| Compound | Symmetry | Case | Theory | Computed direct band gap [eV] |
|---|---|---|---|---|
| MgVAsO6 | Cm | at 4.5 GPa | DFT (LDA) | 2.026 |